Calculated properties

Calculations on beta-BeO (+1.5% [100]/[001] shear strain) with PBEsol on HSE06 bands with spin–orbit coupling yield an electron mobility at 300 K (mean over directions) of 443.6 cm²/(V s). With WC, we obtain for ordered Hf0.25Zr0.75N (space group #221) (remark: doubtful: it includes the strain energy of another functional's geometry) an energy of mixing from ZrN and HfN in the Fm-3m structure of 0.328 meV/atom.